wolframite-type indium orthovanadate(11-1), outermost layer 2 O, subsurface O | r2SCAN | out-of-plane displacement of outer oxygen atoms (positive away from the slab centre) -0.01 Å
orthorhombic barium indium oxide, magnesium dopant on an indium site, Wyckoff site 4b, x = 0.25, y = 0.56, z = 0.03 | r²SCAN with HSE06 band edges (remark: further charges may be stable) | unpaired electron number in the q = 0 state 1 | unpaired electron number in the q = -1 state 0.00